Relaxed structures from a DFT study of these cases, among others:
- the reaction NiH* + F* + H2(g) → NiH2* + HF(g) at a top Ni atom (originally bonded to 5 F) on NiF2(110)
- the reaction NiH2* → Ni vacancy + NiH2(g) at a top Ni atom (originally bonded to 5 F) on NiF2(110)
- the reaction Ni* + 2 F* → Ni vacancy + NiF2(g) at a top Ni atom (originally bonded to 5 F) on NiF2(110)
- the reaction Ni* + 2 F* + 2 H2(g) → Ni vacancy + NiH2(g) + 2 HF(g) at a top Ni atom (originally bonded to 5 F) on NiF2(110)
- the vacancy left by removing a top Ni atom (originally bonded to 5 F) and 2 F on NiF2(110)
- the etch reaction NiF2(s) + 2 H2(g) → NiH2(g) + 2 HF(g) of bulk NiF2 (P42/mnm)
- the reaction NiH* + F* + SiH4(g) → NiH2* + SiH3F(g) at a top Ni atom (originally bonded to 5 F) on NiF2(110)
- the reaction Ni* + 2 F* + 2 SiH4(g) → Ni vacancy + NiH2(g) + 2 SiH3F(g) at a top Ni atom (originally bonded to 5 F) on NiF2(110)

They can include metastable forms and reference structures, such as a clean host or a free molecule. Learned potentials proposed many of the starting structures, and made any amorphous part.

A slab (F70H2Ni36), relaxed in r2SCAN+rVV10 with the first 30 atoms held:
108
Lattice="11.2599 0 0 -3.6543 10.6504 0 0 0 30" pbc="T T F"
F 0.008 0.012 6.001
F 8.783 1.787 6
F 6.296 3.562 6.001
F 3.811 5.337 6.001
F 1.325 7.111 6
F -1.161 8.887 6.001
F 2.423 0.765 7.205
Ni 10.013 0.883 7.187
F 6.344 1 7.158
F -0.063 2.54 7.206
Ni 7.528 2.658 7.186
F 3.859 2.776 7.16
F 8.711 4.315 7.204
Ni 5.042 4.434 7.188
F 1.372 4.551 7.16
F 6.225 6.09 7.204
Ni 2.556 6.208 7.188
F -1.113 6.326 7.159
F 3.739 7.865 7.205
Ni 0.071 7.983 7.187
F 7.661 8.101 7.16
F 1.253 9.64 7.204
Ni -2.415 9.759 7.188
F 5.175 9.876 7.16
Ni 4.384 0.884 7.308
Ni 1.899 2.659 7.31
Ni -0.588 4.435 7.309
Ni 8.187 6.209 7.308
Ni 5.702 7.985 7.309
Ni 3.214 9.76 7.309
F 8.76 1.759 8.547
F 7.593 10.636 8.549
F 6.282 3.537 8.553
F 3.784 5.305 8.554
F 1.302 7.079 8.552
F -1.183 8.848 8.553
F 4.392 0.916 9.244
F -0.573 4.46 9.245
F 5.728 8.001 9.246
F 3.232 9.783 9.248
F 1.864 2.718 9.261
F 8.254 6.196 9.262
Ni 0.009 0.011 10.518
Ni 5.628 0.014 10.535
F 2.007 0.18 10.494
F 6.772 1.611 10.54
Ni 3.127 1.799 10.517
Ni 8.77 1.771 10.516
F -0.492 1.971 10.516
F 4.283 3.389 10.536
Ni 6.29 3.559 10.527
F 8.311 3.727 10.534
Ni 3.804 5.334 10.529
F 5.811 5.506 10.501
Ni 1.334 7.121 10.526
Ni 6.974 7.092 10.52
F 3.332 7.284 10.498
F 8.098 8.707 10.54
Ni -1.164 8.873 10.526
Ni 4.475 8.882 10.533
F 0.834 9.063 10.5
F 5.616 10.48 10.534
Ni 0.591 3.607 10.594
F 1.786 5.166 10.575
Ni -1.754 5.28 10.597
F -0.662 6.909 10.577
F 4.371 0.906 11.809
F 1.869 2.667 11.798
H -0.574 4.385 11.751
F 8.211 6.199 11.803
F 5.722 7.984 11.809
F 3.223 9.771 11.816
F 0.031 0.044 12.487
F 8.794 1.796 12.484
F 6.27 3.558 12.498
F 3.831 5.374 12.499
F 1.37 7.162 12.494
F -1.152 8.895 12.495
Ni -0.543 4.329 13.417
H -0.051 2.585 13.702
Ni 1.743 2.667 13.724
F 8.753 4.301 13.738
Ni 8.241 6.208 13.737
F -1.041 6.267 13.73
Ni 4.363 0.939 13.752
Ni 10.121 1.036 13.826
Ni 7.542 2.687 13.849
F 1.372 4.589 13.768
Ni 5.738 8.028 13.752
Ni 3.245 9.811 13.759
F 2.397 0.795 13.86
F 6.344 1.047 13.878
F 3.768 2.82 13.872
Ni 5.036 4.453 13.871
F 6.265 6.115 13.884
Ni 2.581 6.249 13.862
F 3.777 7.918 13.898
Ni 0.091 7.992 13.852
F 7.702 8.115 13.868
F 1.265 9.69 13.888
Ni -2.396 9.78 13.862
F 5.226 9.945 13.857
F 0.049 0.109 15.027
F 8.857 1.866 15.017
F 6.298 3.567 15.041
F 1.336 7.125 15.044
F -1.177 8.843 15.039
F 3.806 5.356 15.054

A slab (F70H2Ni36), relaxed in r2SCAN+rVV10 with the first 30 atoms held:
108
Lattice="11.2599 0 0 -3.6543 10.6504 0 0 0 30" pbc="T T F"
F 0.008 0.012 6.001
F 8.783 1.787 6
F 6.296 3.562 6.001
F 3.811 5.337 6.001
F 1.325 7.111 6
F -1.161 8.887 6.001
F 2.423 0.765 7.205
Ni 10.013 0.883 7.187
F 6.344 1 7.158
F -0.063 2.54 7.206
Ni 7.528 2.658 7.186
F 3.859 2.776 7.16
F 8.711 4.315 7.204
Ni 5.042 4.434 7.188
F 1.372 4.551 7.16
F 6.225 6.09 7.204
Ni 2.556 6.208 7.188
F -1.113 6.326 7.159
F 3.739 7.865 7.205
Ni 0.071 7.983 7.187
F 7.661 8.101 7.16
F 1.253 9.64 7.204
Ni -2.415 9.759 7.188
F 5.175 9.876 7.16
Ni 4.384 0.884 7.308
Ni 1.899 2.659 7.31
Ni -0.588 4.435 7.309
Ni 8.187 6.209 7.308
Ni 5.702 7.985 7.309
Ni 3.214 9.76 7.309
F 8.759 1.753 8.553
F 6.274 3.53 8.553
F 3.79 5.307 8.553
F 1.304 7.085 8.553
F -1.181 8.858 8.557
F 7.591 10.63 8.557
F 1.92 2.683 9.248
F -0.569 4.46 9.245
F 8.202 6.236 9.247
F 3.233 9.784 9.25
F 4.399 0.909 9.25
F 5.722 8.01 9.251
Ni 0.003 0.002 10.536
Ni 5.636 0.011 10.54
F 2.003 0.188 10.516
Ni 3.148 1.786 10.545
Ni 8.781 1.783 10.529
F -0.477 1.955 10.508
Ni 0.662 3.557 10.528
Ni 6.298 3.561 10.527
F 8.301 3.733 10.496
F 1.802 5.159 10.544
Ni -1.82 5.335 10.528
Ni 3.804 5.33 10.528
F 5.805 5.51 10.511
Ni 1.32 7.108 10.529
Ni 6.954 7.106 10.544
F 3.322 7.28 10.512
Ni -1.161 8.889 10.536
Ni 4.466 8.88 10.541
F 0.841 9.058 10.516
F 6.78 1.612 10.558
F 4.298 3.382 10.558
F -0.681 6.937 10.555
F 8.099 8.704 10.562
F 5.606 10.484 10.562
F 4.383 0.886 11.827
F 1.894 2.686 11.825
F -0.587 4.434 11.822
F 8.189 6.181 11.824
F 5.702 7.98 11.827
F 3.214 9.758 11.825
F 0.009 0.015 12.514
F 8.818 1.843 12.508
F 6.345 3.615 12.505
F 3.792 5.328 12.506
F 1.32 7.099 12.509
F -1.131 8.928 12.514
Ni 4.389 0.937 13.768
Ni 1.879 2.846 13.762
F 3.87 2.838 13.848
Ni -0.57 4.458 13.759
H 1.346 4.565 13.843
Ni 8.239 6.068 13.763
Ni 5.73 7.977 13.768
Ni 3.232 9.782 13.767
F 2.406 0.876 13.906
Ni 10.028 0.903 13.877
F 6.378 1.059 13.861
F -0.061 2.58 13.911
Ni 7.639 2.813 13.859
H 8.773 4.352 13.871
Ni 5.06 4.458 13.871
Ni 2.48 6.103 13.858
F 6.25 6.079 13.895
F -1.079 6.338 13.866
F 3.742 7.857 13.897
Ni 0.092 8.015 13.877
F 7.715 8.042 13.87
F 1.27 9.683 13.917
Ni -2.397 9.784 13.88
F 5.195 9.885 13.876
F 8.816 1.86 15.05
F 6.356 3.618 15.05
F 3.745 5.27 15.05
F 1.285 7.032 15.05
F -1.139 8.913 15.062
F 7.587 10.629 15.061

A slab (F70H2Ni36), relaxed in r2SCAN+rVV10 with the first 30 atoms held:
108
Lattice="11.2599 0 0 -3.6543 10.6504 0 0 0 30" pbc="T T F"
F 0.008 0.012 6.001
F 8.783 1.787 6
F 6.296 3.562 6.001
F 3.811 5.337 6.001
F 1.325 7.111 6
F -1.161 8.887 6.001
F 2.423 0.765 7.205
Ni 10.013 0.883 7.187
F 6.344 1 7.158
F -0.063 2.54 7.206
Ni 7.528 2.658 7.186
F 3.859 2.776 7.16
F 8.711 4.315 7.204
Ni 5.042 4.434 7.188
F 1.372 4.551 7.16
F 6.225 6.09 7.204
Ni 2.556 6.208 7.188
F -1.113 6.326 7.159
F 3.739 7.865 7.205
Ni 0.071 7.983 7.187
F 7.661 8.101 7.16
F 1.253 9.64 7.204
Ni -2.415 9.759 7.188
F 5.175 9.876 7.16
Ni 4.384 0.884 7.308
Ni 1.899 2.659 7.31
Ni -0.588 4.435 7.309
Ni 8.187 6.209 7.308
Ni 5.702 7.985 7.309
Ni 3.214 9.76 7.309
F 8.754 1.761 8.545
F 3.796 5.301 8.542
F 1.3 7.077 8.543
F -1.186 8.85 8.534
F 7.588 10.628 8.549
F 6.275 3.53 8.575
F 4.415 0.933 9.249
F -0.583 4.466 9.245
F 1.913 2.719 9.256
F 8.207 6.211 9.261
F 5.725 7.986 9.254
F 3.247 9.798 9.251
Ni 0.012 0.008 10.527
Ni 5.639 0.013 10.532
F 2.006 0.206 10.456
Ni 3.141 1.804 10.53
Ni 8.799 1.766 10.504
F -0.474 1.95 10.503
Ni 3.806 5.343 10.495
F 5.809 5.489 10.546
Ni 1.317 7.115 10.506
F 3.323 7.287 10.473
Ni -1.163 8.909 10.489
Ni 4.476 8.873 10.536
F 0.846 9.069 10.469
F 5.621 10.461 10.526
F 6.781 1.613 10.594
F 4.307 3.396 10.6
Ni 0.635 3.592 10.586
Ni 6.303 3.554 10.555
F 8.285 3.708 10.567
F 1.821 5.181 10.551
Ni -1.806 5.323 10.599
F -0.68 6.967 10.566
Ni 6.968 7.094 10.554
F 8.1 8.708 10.551
F 4.382 0.884 11.822
F 1.92 2.669 11.834
F -0.555 4.494 11.829
F 5.675 7.936 11.843
F 3.211 9.747 11.83
F 8.15 6.201 11.862
F -1.103 9.07 12.446
F 8.825 1.642 12.464
F 3.806 5.421 12.481
F 1.406 7.206 12.493
F -3.617 10.649 12.511
F 6.279 3.548 12.642
H -1.015 6.662 13.347
Ni 7.702 2.601 13.718
F 8.733 4.221 13.705
Ni -0.025 7.969 13.696
Ni 4.376 0.88 13.754
Ni 1.818 2.684 13.772
Ni 4.969 4.525 13.772
Ni 2.503 6.201 13.847
Ni 8.504 6.169 13.819
Ni 5.766 7.909 13.783
F 7.726 8.048 13.833
Ni 3.252 9.76 13.767
Ni 10.085 0.847 13.915
F 6.357 1.053 13.892
F 3.898 2.822 13.896
F 1.304 4.588 13.85
Ni -2.413 9.755 13.871
F 5.212 9.816 13.864
F 2.436 0.791 13.95
F -0.022 2.418 14.027
F 6.286 6.002 14.004
F 3.732 7.836 13.98
F 1.292 9.638 13.959
Ni -0.521 5.399 14.366
F 8.713 1.697 15.038
F 3.765 5.297 15.032
F 0.926 6.756 14.981
F -1.16 8.808 14.993
F 7.577 10.499 15.112
H -1.79 5.841 15.299

A slab (F70H2Ni36, net moment 2 μB), relaxed in r2SCAN+rVV10 with the first 30 atoms held:
108
Lattice="11.2599 0 0 -3.6543 10.6504 0 0 0 30" pbc="T T F"
F 0.008 0.012 6.001
F 8.783 1.787 6
F 6.296 3.562 6.001
F 3.811 5.337 6.001
F 1.325 7.111 6
F -1.161 8.887 6.001
F 2.423 0.765 7.205
Ni 10.013 0.883 7.187
F 6.344 1 7.158
F -0.063 2.54 7.206
Ni 7.528 2.658 7.186
F 3.859 2.776 7.16
F 8.711 4.315 7.204
Ni 5.042 4.434 7.188
F 1.372 4.551 7.16
F 6.225 6.09 7.204
Ni 2.556 6.208 7.188
F -1.113 6.326 7.159
F 3.739 7.865 7.205
Ni 0.071 7.983 7.187
F 7.661 8.101 7.16
F 1.253 9.64 7.204
Ni -2.415 9.759 7.188
F 5.175 9.876 7.16
Ni 4.384 0.884 7.308
Ni 1.899 2.659 7.31
Ni -0.588 4.435 7.309
Ni 8.187 6.209 7.308
Ni 5.702 7.985 7.309
Ni 3.214 9.76 7.309
F 8.761 1.757 8.546
F 6.276 3.531 8.547
F 3.778 5.307 8.543
F -1.182 8.844 8.547
F 7.589 10.627 8.548
F 1.299 7.079 8.582
F 4.399 0.897 9.242
F 1.921 2.721 9.242
F 5.72 8.005 9.249
F -0.561 4.484 9.259
F 8.247 6.239 9.257
F 3.227 9.776 9.25
Ni -0.006 0.02 10.523
Ni 5.63 0.01 10.537
F 1.994 0.203 10.47
F 6.767 1.611 10.535
Ni 3.154 1.797 10.517
Ni 8.77 1.782 10.517
F -0.487 1.963 10.493
F 4.307 3.394 10.535
Ni 6.304 3.565 10.523
F 8.299 3.731 10.502
Ni 3.823 5.338 10.501
F 5.823 5.512 10.466
Ni 6.97 7.105 10.533
F 3.314 7.288 10.532
Ni -1.176 8.903 10.505
Ni 4.469 8.882 10.536
F 0.832 9.056 10.534
F 5.601 10.483 10.538
Ni 0.662 3.574 10.553
F 1.814 5.188 10.612
Ni -1.799 5.317 10.595
F -0.668 6.946 10.639
Ni 1.319 7.118 10.573
F 8.091 8.72 10.554
F 4.365 0.877 11.818
F 1.957 2.708 11.79
F 8.187 6.212 11.833
F 5.696 7.968 11.823
F 3.205 9.75 11.824
F -0.602 4.334 11.874
F 11.231 0.069 12.499
F 8.7 1.767 12.49
F 6.324 3.612 12.504
F 3.936 5.407 12.467
F -1.18 9.049 12.47
F 1.367 7.217 12.646
H 0.201 2.318 13.482
Ni 1.809 2.829 13.729
Ni -0.678 3.48 13.682
Ni 4.329 0.963 13.758
F 6.29 1.064 13.821
Ni 2.702 6.207 13.764
Ni 8.315 6.225 13.778
Ni 5.757 8.009 13.763
Ni -0.042 8.131 13.772
Ni 3.248 9.85 13.754
F 5.214 9.897 13.829
F 2.373 0.894 13.885
Ni 9.988 1.013 13.88
Ni 7.519 2.701 13.883
F 3.867 2.867 13.875
F 8.794 4.307 13.885
Ni 5.111 4.476 13.884
F 1.52 4.715 13.879
F 6.316 6.124 13.918
F -1.069 6.525 13.902
F 7.715 8.161 13.87
Ni -2.455 9.888 13.874
F 3.738 7.927 13.954
F 1.265 9.669 13.951
H -0.642 2.961 15.001
F 3.887 5.456 15.048
F -1.139 9.034 15.041
F 11.218 0.107 15.067
F 8.586 1.619 15.075
F 6.302 3.579 15.095

A slab (F70H2Ni36, net moment 2 μB), relaxed in r2SCAN+rVV10 with the first 30 atoms held:
108
Lattice="11.2599 0 0 -3.6543 10.6504 0 0 0 30" pbc="T T F"
F 0.008 0.012 6.001
F 8.783 1.787 6
F 6.296 3.562 6.001
F 3.811 5.337 6.001
F 1.325 7.111 6
F -1.161 8.887 6.001
F 2.423 0.765 7.205
Ni 10.013 0.883 7.187
F 6.344 1 7.158
F -0.063 2.54 7.206
Ni 7.528 2.658 7.186
F 3.859 2.776 7.16
F 8.711 4.315 7.204
Ni 5.042 4.434 7.188
F 1.372 4.551 7.16
F 6.225 6.09 7.204
Ni 2.556 6.208 7.188
F -1.113 6.326 7.159
F 3.739 7.865 7.205
Ni 0.071 7.983 7.187
F 7.661 8.101 7.16
F 1.253 9.64 7.204
Ni -2.415 9.759 7.188
F 5.175 9.876 7.16
Ni 4.384 0.884 7.308
Ni 1.899 2.659 7.31
Ni -0.588 4.435 7.309
Ni 8.187 6.209 7.308
Ni 5.702 7.985 7.309
Ni 3.214 9.76 7.309
F 8.761 1.757 8.545
F 6.271 3.534 8.54
F 1.302 7.075 8.55
F 3.786 5.306 8.572
F -1.185 8.85 8.555
F 7.592 10.63 8.55
F 4.405 0.919 9.244
F 1.922 2.713 9.245
F 5.717 7.998 9.248
F 3.227 9.775 9.249
F -0.566 4.473 9.259
F 8.225 6.215 9.258
Ni 0.001 0.009 10.527
Ni 5.631 0.011 10.534
F 2.002 0.201 10.496
F 6.772 1.61 10.524
Ni 3.151 1.8 10.524
Ni 8.777 1.774 10.514
F -0.481 1.954 10.502
Ni 6.306 3.56 10.495
F 8.299 3.72 10.497
F 5.799 5.506 10.522
Ni 1.306 7.123 10.516
Ni 6.964 7.099 10.531
F 3.321 7.28 10.53
Ni -1.174 8.894 10.535
Ni 4.468 8.88 10.534
F 0.827 9.072 10.488
F 5.604 10.477 10.533
F 4.304 3.406 10.577
Ni 0.66 3.569 10.552
F 1.813 5.181 10.603
Ni -1.804 5.313 10.597
Ni 3.805 5.343 10.553
F -0.686 6.937 10.581
F 8.089 8.709 10.555
F 4.387 0.91 11.811
F 1.962 2.724 11.802
F 8.152 6.182 11.835
F 5.696 7.965 11.817
F 3.212 9.756 11.823
F -0.594 4.336 11.879
F 11.237 0.043 12.5
F 8.718 1.759 12.489
F 6.35 3.588 12.469
F 1.331 7.227 12.479
F -1.169 8.981 12.505
F 3.859 5.417 12.627
H 0.186 2.317 13.508
Ni 1.803 2.797 13.745
Ni -0.667 3.507 13.697
Ni 5.762 8.03 13.749
Ni 4.346 0.949 13.751
F 6.314 1.065 13.84
Ni 5.148 4.418 13.763
Ni 8.3 6.206 13.779
Ni 2.475 6.361 13.798
Ni 3.229 9.822 13.763
F 5.202 9.908 13.839
F 2.39 0.883 13.853
Ni 10.015 0.999 13.872
Ni 7.546 2.675 13.881
F 3.896 2.878 13.898
F 8.767 4.286 13.877
F -1.105 6.475 13.862
F 3.78 7.893 13.939
Ni 0.025 8.063 13.893
F 7.702 8.127 13.88
F 1.261 9.712 13.882
Ni -2.421 9.847 13.873
F 6.231 6.102 13.954
F 1.715 4.65 14.137
H -0.613 3.027 15.029
F 6.271 3.6 15.046
F -0.019 0.091 15.052
F 8.63 1.64 15.081
F 1.386 7.261 15.056
F -1.156 9.037 15.081

A slab (F70H2Ni36, net moment 2 μB), relaxed in r2SCAN+rVV10 with the first 30 atoms held:
108
Lattice="11.2599 0 0 -3.6543 10.6504 0 0 0 30" pbc="T T F"
F 0.008 0.012 6.001
F 8.783 1.787 6
F 6.296 3.562 6.001
F 3.811 5.337 6.001
F 1.325 7.111 6
F -1.161 8.887 6.001
F 2.423 0.765 7.205
Ni 10.013 0.883 7.187
F 6.344 1 7.158
F -0.063 2.54 7.206
Ni 7.528 2.658 7.186
F 3.859 2.776 7.16
F 8.711 4.315 7.204
Ni 5.042 4.434 7.188
F 1.372 4.551 7.16
F 6.225 6.09 7.204
Ni 2.556 6.208 7.188
F -1.113 6.326 7.159
F 3.739 7.865 7.205
Ni 0.071 7.983 7.187
F 7.661 8.101 7.16
F 1.253 9.64 7.204
Ni -2.415 9.759 7.188
F 5.175 9.876 7.16
Ni 4.384 0.884 7.308
Ni 1.899 2.659 7.31
Ni -0.588 4.435 7.309
Ni 8.187 6.209 7.308
Ni 5.702 7.985 7.309
Ni 3.214 9.76 7.309
F 8.762 1.76 8.545
F 6.278 3.534 8.549
F 7.597 10.626 8.54
F 3.787 5.307 8.551
F 1.292 7.082 8.55
F -1.185 8.851 8.577
F 4.393 0.889 9.242
F 1.903 2.687 9.242
F 5.738 8.014 9.249
F 3.219 9.776 9.249
F -0.572 4.476 9.259
F 8.242 6.236 9.26
Ni 5.628 0.008 10.535
Ni 11.247 0.019 10.493
F 1.996 0.176 10.534
F 6.758 1.614 10.526
Ni 3.149 1.788 10.515
Ni 8.758 1.786 10.514
F -0.497 1.959 10.489
F 4.295 3.386 10.532
Ni 6.29 3.567 10.526
F 8.288 3.733 10.512
Ni 3.814 5.337 10.53
F 5.819 5.516 10.491
Ni 1.33 7.108 10.516
Ni 6.971 7.104 10.539
F 3.33 7.287 10.486
Ni 4.469 8.882 10.534
F 0.82 9.059 10.537
F 5.596 10.489 10.516
Ni 0.658 3.567 10.554
F 1.81 5.168 10.553
Ni -1.804 5.314 10.596
F -0.675 6.943 10.63
F 8.105 8.72 10.595
Ni -1.168 8.886 10.563
F 4.364 0.877 11.811
F 1.938 2.665 11.791
F 8.204 6.23 11.844
F 5.722 8 11.819
F 3.205 9.763 11.824
F -0.606 4.337 11.877
F 11.191 0.081 12.46
F 8.68 1.77 12.488
F 6.292 3.606 12.504
F 3.871 5.397 12.502
F 1.401 7.185 12.479
F -1.159 8.971 12.643
H 0.19 2.301 13.496
Ni 4.347 0.968 13.744
Ni 1.8 2.801 13.731
Ni -0.674 3.48 13.691
F 6.298 1.055 13.834
F 1.484 4.659 13.828
Ni 8.275 6.217 13.791
Ni 0.181 7.956 13.797
Ni 5.734 8.023 13.76
Ni 3.227 9.821 13.764
Ni -2.53 9.907 13.754
F 5.205 9.921 13.849
F 2.382 0.8 13.925
Ni 9.95 1.04 13.88
Ni 7.497 2.717 13.882
F 3.838 2.839 13.886
F 8.791 4.314 13.872
Ni 5.06 4.491 13.882
F 6.293 6.138 13.886
Ni 2.614 6.242 13.889
F 3.772 7.933 13.896
F 7.715 8.192 13.916
F 1.216 9.695 13.929
F -1.174 6.647 14.115
F -0.016 0.089 15.019
H -0.648 2.965 15.011
F 8.579 1.656 15.087
F 6.282 3.601 15.083
F 3.888 5.427 15.091
F 1.393 7.237 15.056

A slab (F70H2Ni36), relaxed in r2SCAN+rVV10 with the first 30 atoms held:
108
Lattice="11.2599 0 0 -3.6543 10.6504 0 0 0 30" pbc="T T F"
F 0.008 0.012 6.001
F 8.783 1.787 6
F 6.296 3.562 6.001
F 3.811 5.337 6.001
F 1.325 7.111 6
F -1.161 8.887 6.001
F 2.423 0.765 7.205
Ni 10.013 0.883 7.187
F 6.344 1 7.158
F -0.063 2.54 7.206
Ni 7.528 2.658 7.186
F 3.859 2.776 7.16
F 8.711 4.315 7.204
Ni 5.042 4.434 7.188
F 1.372 4.551 7.16
F 6.225 6.09 7.204
Ni 2.556 6.208 7.188
F -1.113 6.326 7.159
F 3.739 7.865 7.205
Ni 0.071 7.983 7.187
F 7.661 8.101 7.16
F 1.253 9.64 7.204
Ni -2.415 9.759 7.188
F 5.175 9.876 7.16
Ni 4.384 0.884 7.308
Ni 1.899 2.659 7.31
Ni -0.588 4.435 7.309
Ni 8.187 6.209 7.308
Ni 5.702 7.985 7.309
Ni 3.214 9.76 7.309
F 8.76 1.754 8.552
F 6.273 3.53 8.552
F 3.789 5.307 8.557
F 1.306 7.083 8.553
F -1.182 8.859 8.552
F 7.592 10.632 8.557
F 4.398 0.909 9.25
F -0.562 4.453 9.244
F 8.197 6.239 9.244
F 1.911 2.685 9.253
F 5.722 8.005 9.253
F 3.234 9.781 9.25
Ni 0.005 0.007 10.536
Ni 5.635 0.007 10.54
F 2.006 0.181 10.518
Ni 3.146 1.785 10.543
Ni 8.778 1.782 10.527
F -0.481 1.959 10.515
Ni 0.659 3.561 10.549
Ni 6.293 3.556 10.527
F 8.294 3.731 10.494
Ni -1.823 5.333 10.508
Ni 3.808 5.332 10.536
F 5.812 5.506 10.515
F -0.679 6.934 10.539
Ni 1.322 7.108 10.528
Ni 6.957 7.104 10.548
F 3.323 7.282 10.518
Ni -1.163 8.883 10.527
Ni 4.47 8.88 10.543
F 0.838 9.057 10.509
F 6.777 1.607 10.551
F 4.292 3.383 10.56
F 1.804 5.159 10.558
F 8.096 8.706 10.558
F 5.609 10.484 10.56
F 4.381 0.885 11.826
F 1.89 2.664 11.83
F -0.616 4.454 11.822
F 8.215 6.189 11.822
F 5.709 7.978 11.83
F 3.217 9.757 11.826
F 0.021 0.03 12.513
F 8.796 1.829 12.505
F 6.332 3.589 12.505
F 3.824 5.356 12.513
F 1.315 7.122 12.506
F -1.148 8.881 12.506
Ni 4.392 0.91 13.767
Ni 1.848 2.727 13.769
Ni -0.77 4.596 13.753
Ni 8.399 6.089 13.753
H -1.108 6.333 13.844
Ni 5.782 7.959 13.769
Ni 3.238 9.775 13.767
F 2.412 0.812 13.907
Ni 10.033 0.925 13.874
F 6.371 1.039 13.866
F -0.129 2.653 13.889
F 3.844 2.817 13.872
Ni 7.608 2.771 13.856
H 8.737 4.352 13.868
Ni 5.076 4.465 13.874
F 1.278 4.623 13.854
F 6.354 6.065 13.889
Ni 2.556 6.223 13.874
Ni 0.024 7.918 13.857
F 3.788 7.871 13.907
F 7.761 8.035 13.854
F 1.26 9.649 13.898
Ni -2.401 9.762 13.874
F 5.219 9.876 13.872
F 0.004 0.007 15.052
F 8.793 1.842 15.051
F 6.345 3.59 15.051
F 3.807 5.332 15.052
F 1.272 7.077 15.052
F -1.177 8.825 15.052
